Relaxed structures from a DFT study of the reaction SnH2* → Sn* + H2(g) (elimination from an adsorbed fragment; the group's H leaves with one of its own H atoms) bridging neighbouring atoms of two dimers in one row (Ge and Ge) on otherwise clean Ge(001)-2×1

They can include metastable forms and reference structures, such as a clean host or a free molecule. Learned potentials proposed many of the starting structures, and made any amorphous part.

A slab (Ge112H34Sn), relaxed in r2SCAN+rVV10 with the first 64 atoms held:
147
Lattice="16.001 0 0 0 16.001 0 0 0 25" pbc="T T F"
H 2 0.829 6
H 6 0.829 6
H 10.001 0.829 6
H 14.001 0.829 6
H 2 3.171 6
H 6 3.171 6
H 10.001 3.171 6
H 14.001 3.171 6
H 2 4.829 6
H 6 4.829 6
H 10.001 4.829 6
H 14.001 4.829 6
H 2 7.171 6
H 6 7.171 6
H 10.001 7.171 6
H 14.001 7.171 6
H 2 8.83 6
H 6 8.83 6
H 10.001 8.83 6
H 14.001 8.83 6
H 2 11.172 6
H 6 11.172 6
H 10.001 11.172 6
H 14.001 11.172 6
H 2 12.83 6
H 6 12.83 6
H 10.001 12.83 6
H 14.001 12.83 6
H 2 15.172 6
H 6 15.172 6
H 10.001 15.172 6
H 14.001 15.172 6
Ge 2 2 7
Ge 6 2 7
Ge 10.001 2 7
Ge 14.001 2 7
Ge 2 6 7
Ge 6 6 7
Ge 10.001 6 7
Ge 14.001 6 7
Ge 2 10.001 7
Ge 6 10.001 7
Ge 10.001 10.001 7
Ge 14.001 10.001 7
Ge 2 14.001 7
Ge 6 14.001 7
Ge 10.001 14.001 7
Ge 14.001 14.001 7
Ge 0 2 8.414
Ge 4 2 8.414
Ge 8.001 2 8.414
Ge 12.001 2 8.414
Ge 0 6 8.414
Ge 4 6 8.414
Ge 8.001 6 8.414
Ge 12.001 6 8.414
Ge 0 10.001 8.414
Ge 4 10.001 8.414
Ge 8.001 10.001 8.414
Ge 12.001 10.001 8.414
Ge 0 14.001 8.414
Ge 4 14.001 8.414
Ge 8.001 14.001 8.414
Ge 12.001 14.001 8.414
Ge 15.934 0 9.825
Ge 4.066 4.002 9.827
Ge 7.99 4 9.823
Ge 12.055 4.003 9.832
Ge 15.982 4.001 9.827
Ge 4.007 7.995 9.816
Ge 7.957 8 9.818
Ge 12.034 7.995 9.816
Ge 15.94 7.999 9.823
Ge 4.046 12.009 9.809
Ge 7.987 12.005 9.816
Ge 12.058 12.002 9.827
Ge 15.98 12.002 9.822
Ge 4.019 15.999 9.833
Ge 7.946 15.999 9.832
Ge 12.005 15.998 9.834
Ge 1.966 0 11.144
Ge 2.032 4 11.143
Ge 1.971 8 11.147
Ge 9.995 7.972 11.134
Ge 2.025 12.005 11.139
Ge 10.02 4.002 11.16
Ge 10.018 12.012 11.152
Ge 9.967 15.981 11.176
Ge 6.04 3.999 11.334
Ge 14.026 4.004 11.338
Ge 5.976 7.987 11.293
Ge 13.981 7.998 11.335
Ge 6.013 12.041 11.288
Ge 14.029 12.001 11.33
Ge 5.982 15.999 11.342
Ge 13.967 15.998 11.334
Ge 2.001 2.001 12.533
Ge 10.006 1.998 12.543
Ge 2.004 5.999 12.537
Ge 10.035 5.997 12.547
Ge 2.01 10.006 12.528
Ge 10.146 9.979 12.467
Ge 1.993 14 12.535
Ge 9.967 13.986 12.582
Ge 5.967 10.019 12.678
Ge 6.008 2.002 12.802
Ge 13.995 2 12.794
Ge 6.001 6.011 12.789
Ge 13.989 5.999 12.805
Ge 14.005 10.003 12.788
Ge 6.012 14 12.813
Ge 13.98 13.999 12.796
Ge 8.126 9.986 13.867
Ge 0.086 1.874 14.126
Ge 8.096 1.855 14.142
Ge 3.914 2.13 14.128
Ge 11.911 2.117 14.143
Ge 3.922 5.87 14.132
Ge 11.891 5.906 14.137
Ge 0.087 6.135 14.13
Ge 8.1 6.069 14.128
Ge 0.098 9.878 14.119
Ge 3.94 10.14 14.115
Ge 11.926 10.119 14.13
Ge 3.911 13.875 14.122
Ge 0.076 14.131 14.127
Ge 11.902 13.836 14.151
Ge 8.091 14.089 14.185
Ge 3.01 0.001 14.914
Ge 0.987 4.004 14.915
Ge 3.039 8.009 14.907
Ge 0.991 12.007 14.917
Ge 11.009 15.978 14.913
Ge 9.046 3.961 14.954
Ge 8.925 11.957 15.186
Ge 11.371 8.022 15.277
Ge 8.862 8.049 15.434
Ge 0.621 0.002 15.738
Ge 3.381 3.998 15.743
Ge 11.429 4.01 15.742
Ge 0.647 8.013 15.733
Ge 3.396 12.004 15.736
Ge 11.436 11.952 15.78
Ge 8.63 15.99 15.754
Sn 7.061 9.762 16.428
H 8.25 11.489 16.649
H 11.828 8.03 16.75

A slab (Ge112H32Sn), relaxed in r2SCAN+rVV10 with the first 64 atoms held:
145
Lattice="16.001 0 0 0 16.001 0 0 0 25" pbc="T T F"
H 2 0.829 6
H 6 0.829 6
H 10.001 0.829 6
H 14.001 0.829 6
H 2 3.171 6
H 6 3.171 6
H 10.001 3.171 6
H 14.001 3.171 6
H 2 4.829 6
H 6 4.829 6
H 10.001 4.829 6
H 14.001 4.829 6
H 2 7.171 6
H 6 7.171 6
H 10.001 7.171 6
H 14.001 7.171 6
H 2 8.83 6
H 6 8.83 6
H 10.001 8.83 6
H 14.001 8.83 6
H 2 11.172 6
H 6 11.172 6
H 10.001 11.172 6
H 14.001 11.172 6
H 2 12.83 6
H 6 12.83 6
H 10.001 12.83 6
H 14.001 12.83 6
H 2 15.172 6
H 6 15.172 6
H 10.001 15.172 6
H 14.001 15.172 6
Ge 2 2 7
Ge 6 2 7
Ge 10.001 2 7
Ge 14.001 2 7
Ge 2 6 7
Ge 6 6 7
Ge 10.001 6 7
Ge 14.001 6 7
Ge 2 10.001 7
Ge 6 10.001 7
Ge 10.001 10.001 7
Ge 14.001 10.001 7
Ge 2 14.001 7
Ge 6 14.001 7
Ge 10.001 14.001 7
Ge 14.001 14.001 7
Ge 0 2 8.414
Ge 4 2 8.414
Ge 8.001 2 8.414
Ge 12.001 2 8.414
Ge 0 6 8.414
Ge 4 6 8.414
Ge 8.001 6 8.414
Ge 12.001 6 8.414
Ge 0 10.001 8.414
Ge 4 10.001 8.414
Ge 8.001 10.001 8.414
Ge 12.001 10.001 8.414
Ge 0 14.001 8.414
Ge 4 14.001 8.414
Ge 8.001 14.001 8.414
Ge 12.001 14.001 8.414
Ge 7.947 -0.002 9.831
Ge 15.937 0 9.823
Ge 4.061 4 9.825
Ge 7.987 4 9.823
Ge 12.05 4.004 9.834
Ge 15.98 4 9.826
Ge 4.006 7.994 9.814
Ge 7.962 8.003 9.826
Ge 12.03 7.996 9.821
Ge 15.938 8 9.824
Ge 4.049 12.008 9.809
Ge 7.99 12.003 9.818
Ge 12.064 12.003 9.824
Ge 15.985 12.002 9.823
Ge 4.02 15.998 9.832
Ge 12.008 15.999 9.831
Ge 2.028 3.998 11.142
Ge 1.969 7.997 11.146
Ge 2.029 12.002 11.141
Ge 10.028 12.026 11.144
Ge 1.968 15.999 11.144
Ge 10.014 4.011 11.165
Ge 9.997 7.989 11.156
Ge 9.969 15.991 11.171
Ge 13.971 -0.001 11.329
Ge 6.033 3.99 11.328
Ge 14.024 4.002 11.335
Ge 5.972 7.98 11.293
Ge 13.979 7.997 11.338
Ge 6.014 12.03 11.291
Ge 14.033 12.004 11.33
Ge 5.983 15.991 11.342
Ge 2 1.999 12.532
Ge 10.004 2.004 12.541
Ge 1.996 5.996 12.534
Ge 2.015 10.002 12.529
Ge 10.168 10.014 12.49
Ge 1.999 13.998 12.537
Ge 10.015 6.011 12.566
Ge 9.981 13.995 12.57
Ge 5.95 10.006 12.687
Ge 6.005 1.995 12.8
Ge 13.996 1.998 12.793
Ge 5.984 5.998 12.781
Ge 13.99 5.997 12.804
Ge 14.015 10.006 12.79
Ge 6.019 13.99 12.812
Ge 13.99 14.002 12.79
Ge 8.115 9.973 13.831
Ge 8.093 1.834 14.139
Ge 0.086 1.871 14.126
Ge 3.912 2.125 14.127
Ge 11.912 2.12 14.136
Ge 3.909 5.863 14.128
Ge 11.897 5.904 14.137
Ge 8.064 6.03 14.141
Ge 0.084 6.132 14.13
Ge 0.104 9.876 14.12
Ge 3.933 10.129 14.126
Ge 11.912 13.847 14.14
Ge 3.92 13.868 14.125
Ge 0.081 14.13 14.128
Ge 11.956 10.137 14.169
Ge 8.105 14.055 14.172
Ge 0.984 4 14.914
Ge 3.027 7.999 14.909
Ge 0.994 12.005 14.919
Ge 3.013 15.995 14.914
Ge 11.012 15.98 14.904
Ge 9.04 3.934 14.955
Ge 8.924 11.94 15.191
Ge 11.377 8.023 15.291
Ge 8.855 8.067 15.311
Ge 0.624 -0.001 15.739
Ge 3.377 3.994 15.743
Ge 11.424 4.005 15.74
Ge 0.637 8.007 15.738
Ge 3.399 12 15.74
Ge 8.634 15.964 15.744
Ge 11.447 11.986 15.794
Sn 7.554 10.04 16.624

A slab (Ge112H36Sn), relaxed in r2SCAN+rVV10 with the first 64 atoms held:
149
Lattice="16.001 0 0 0 16.001 0 0 0 25" pbc="T T F"
H 2 0.829 6
H 6 0.829 6
H 10.001 0.829 6
H 14.001 0.829 6
H 2 3.171 6
H 6 3.171 6
H 10.001 3.171 6
H 14.001 3.171 6
H 2 4.829 6
H 6 4.829 6
H 10.001 4.829 6
H 14.001 4.829 6
H 2 7.171 6
H 6 7.171 6
H 10.001 7.171 6
H 14.001 7.171 6
H 2 8.83 6
H 6 8.83 6
H 10.001 8.83 6
H 14.001 8.83 6
H 2 11.172 6
H 6 11.172 6
H 10.001 11.172 6
H 14.001 11.172 6
H 2 12.83 6
H 6 12.83 6
H 10.001 12.83 6
H 14.001 12.83 6
H 2 15.172 6
H 6 15.172 6
H 10.001 15.172 6
H 14.001 15.172 6
Ge 2 2 7
Ge 6 2 7
Ge 10.001 2 7
Ge 14.001 2 7
Ge 2 6 7
Ge 6 6 7
Ge 10.001 6 7
Ge 14.001 6 7
Ge 2 10.001 7
Ge 6 10.001 7
Ge 10.001 10.001 7
Ge 14.001 10.001 7
Ge 2 14.001 7
Ge 6 14.001 7
Ge 10.001 14.001 7
Ge 14.001 14.001 7
Ge 0 2 8.414
Ge 4 2 8.414
Ge 8.001 2 8.414
Ge 12.001 2 8.414
Ge 0 6 8.414
Ge 4 6 8.414
Ge 8.001 6 8.414
Ge 12.001 6 8.414
Ge 0 10.001 8.414
Ge 4 10.001 8.414
Ge 8.001 10.001 8.414
Ge 12.001 10.001 8.414
Ge 0 14.001 8.414
Ge 4 14.001 8.414
Ge 8.001 14.001 8.414
Ge 12.001 14.001 8.414
Ge 7.946 -0.001 9.832
Ge 15.934 0 9.825
Ge 4.065 4.002 9.827
Ge 7.99 3.999 9.823
Ge 12.055 4.003 9.832
Ge 15.981 4 9.827
Ge 4.006 7.995 9.815
Ge 7.957 8.001 9.817
Ge 12.034 7.996 9.817
Ge 15.94 8 9.823
Ge 4.045 12.009 9.809
Ge 7.988 12.005 9.816
Ge 12.058 12.002 9.828
Ge 15.98 12.002 9.823
Ge 4.019 15.999 9.833
Ge 12.006 15.998 9.834
Ge 2.03 3.998 11.141
Ge 1.97 7.998 11.146
Ge 9.993 7.973 11.135
Ge 2.025 12.001 11.141
Ge 1.966 15.999 11.145
Ge 10.019 4.002 11.16
Ge 10.018 12.012 11.152
Ge 9.967 15.982 11.176
Ge 6.039 3.999 11.332
Ge 14.025 4.004 11.338
Ge 5.975 7.988 11.291
Ge 13.981 7.999 11.336
Ge 6.013 12.042 11.288
Ge 14.029 12.001 11.331
Ge 5.981 15.999 11.343
Ge 13.968 15.999 11.335
Ge 2.001 2 12.534
Ge 10.006 1.998 12.543
Ge 2.002 5.996 12.532
Ge 10.035 5.997 12.548
Ge 2.013 10.001 12.532
Ge 10.149 9.981 12.47
Ge 1.993 13.997 12.536
Ge 9.968 13.986 12.581
Ge 5.968 10.019 12.677
Ge 6.008 2.003 12.802
Ge 13.995 2 12.795
Ge 6.001 6.011 12.785
Ge 13.988 6 12.805
Ge 14.007 10.004 12.79
Ge 6.013 14.001 12.814
Ge 13.981 13.999 12.796
Ge 8.126 9.989 13.868
Ge 0.087 1.878 14.127
Ge 8.096 1.856 14.142
Ge 3.915 2.135 14.13
Ge 11.912 2.119 14.143
Ge 3.917 5.875 14.119
Ge 11.89 5.908 14.138
Ge 0.088 6.14 14.129
Ge 8.098 6.068 14.127
Ge 0.1 9.877 14.121
Ge 3.944 10.144 14.118
Ge 11.927 10.12 14.133
Ge 3.912 13.878 14.122
Ge 0.076 14.132 14.129
Ge 11.902 13.838 14.15
Ge 8.092 14.089 14.183
Ge 3.011 0.006 14.914
Ge 0.987 4.009 14.915
Ge 3.041 8.012 14.909
Ge 0.992 12.007 14.917
Ge 11.009 15.979 14.913
Ge 9.045 3.961 14.954
Ge 8.925 11.959 15.189
Ge 11.368 8.023 15.281
Ge 8.857 8.048 15.435
Ge 0.622 0.004 15.737
Ge 3.381 4.01 15.739
Ge 11.427 4.011 15.744
Ge 0.646 8.012 15.74
Ge 3.396 12.008 15.738
Ge 11.436 11.955 15.782
Ge 8.63 15.991 15.753
Sn 7.056 9.765 16.423
H 8.249 11.501 16.652
H 11.823 8.029 16.755
H 4.281 6.955 17.572
H 4.204 7.631 17.877

A slab (Ge112H34Sn), relaxed in r2SCAN+rVV10 with the first 64 atoms held:
147
Lattice="16.001 0 0 0 16.001 0 0 0 25" pbc="T T F"
H 2 0.829 6
H 6 0.829 6
H 10.001 0.829 6
H 14.001 0.829 6
H 2 3.171 6
H 6 3.171 6
H 10.001 3.171 6
H 14.001 3.171 6
H 2 4.829 6
H 6 4.829 6
H 10.001 4.829 6
H 14.001 4.829 6
H 2 7.171 6
H 6 7.171 6
H 10.001 7.171 6
H 14.001 7.171 6
H 2 8.83 6
H 6 8.83 6
H 10.001 8.83 6
H 14.001 8.83 6
H 2 11.172 6
H 6 11.172 6
H 10.001 11.172 6
H 14.001 11.172 6
H 2 12.83 6
H 6 12.83 6
H 10.001 12.83 6
H 14.001 12.83 6
H 2 15.172 6
H 6 15.172 6
H 10.001 15.172 6
H 14.001 15.172 6
Ge 2 2 7
Ge 6 2 7
Ge 10.001 2 7
Ge 14.001 2 7
Ge 2 6 7
Ge 6 6 7
Ge 10.001 6 7
Ge 14.001 6 7
Ge 2 10.001 7
Ge 6 10.001 7
Ge 10.001 10.001 7
Ge 14.001 10.001 7
Ge 2 14.001 7
Ge 6 14.001 7
Ge 10.001 14.001 7
Ge 14.001 14.001 7
Ge 0 2 8.414
Ge 4 2 8.414
Ge 8.001 2 8.414
Ge 12.001 2 8.414
Ge 0 6 8.414
Ge 4 6 8.414
Ge 8.001 6 8.414
Ge 12.001 6 8.414
Ge 0 10.001 8.414
Ge 4 10.001 8.414
Ge 8.001 10.001 8.414
Ge 12.001 10.001 8.414
Ge 0 14.001 8.414
Ge 4 14.001 8.414
Ge 8.001 14.001 8.414
Ge 12.001 14.001 8.414
Ge 7.946 -0.001 9.831
Ge 15.938 0 9.824
Ge 4.06 4 9.824
Ge 7.986 4 9.823
Ge 12.05 4.004 9.834
Ge 15.979 4 9.824
Ge 4.005 7.994 9.814
Ge 7.962 8.003 9.826
Ge 12.03 7.996 9.821
Ge 15.938 8 9.823
Ge 4.049 12.008 9.81
Ge 7.989 12.003 9.818
Ge 12.065 12.004 9.823
Ge 15.986 12.001 9.824
Ge 4.02 15.998 9.833
Ge 12.009 15.999 9.831
Ge 2.026 3.994 11.14
Ge 1.968 7.996 11.144
Ge 2.03 11.999 11.144
Ge 10.029 12.027 11.143
Ge 1.969 15.997 11.146
Ge 10.013 4.011 11.164
Ge 9.997 7.99 11.156
Ge 9.97 15.992 11.171
Ge 13.972 0 11.329
Ge 6.032 3.99 11.328
Ge 14.024 4.001 11.334
Ge 5.972 7.981 11.292
Ge 13.979 7.998 11.338
Ge 6.014 12.031 11.292
Ge 14.034 12.005 11.33
Ge 5.982 15.992 11.343
Ge 2.001 1.998 12.534
Ge 10.005 2.005 12.541
Ge 1.994 5.992 12.529
Ge 2.018 9.997 12.532
Ge 10.166 10.014 12.489
Ge 2 13.996 12.539
Ge 10.012 6.011 12.565
Ge 9.98 13.995 12.57
Ge 5.949 10.007 12.687
Ge 6.005 1.996 12.801
Ge 13.997 1.999 12.793
Ge 5.983 6 12.778
Ge 13.99 5.996 12.802
Ge 14.017 10.006 12.79
Ge 6.018 13.991 12.813
Ge 13.99 14.003 12.791
Ge 8.115 9.978 13.832
Ge 8.093 1.837 14.14
Ge 0.087 1.873 14.127
Ge 3.913 2.129 14.13
Ge 11.913 2.119 14.136
Ge 3.904 5.867 14.115
Ge 11.897 5.901 14.135
Ge 8.061 6.031 14.142
Ge 0.084 6.135 14.128
Ge 0.105 9.874 14.121
Ge 3.935 10.133 14.13
Ge 11.912 13.847 14.14
Ge 3.919 13.871 14.127
Ge 0.08 14.13 14.129
Ge 11.956 10.138 14.166
Ge 8.104 14.059 14.172
Ge 0.984 4.004 14.914
Ge 3.029 8.002 14.913
Ge 0.995 12.005 14.918
Ge 3.013 15.999 14.916
Ge 11.01 15.98 14.905
Ge 9.04 3.936 14.956
Ge 8.922 11.944 15.192
Ge 11.375 8.022 15.287
Ge 8.854 8.07 15.308
Ge 0.624 0.001 15.739
Ge 3.378 4.005 15.739
Ge 11.425 4.004 15.739
Ge 0.633 8.006 15.743
Ge 3.397 12.002 15.744
Ge 8.633 15.967 15.744
Ge 11.443 11.985 15.791
Sn 7.563 10.043 16.63
H 4.319 7.09 17.507
H 4.25 7.784 17.77
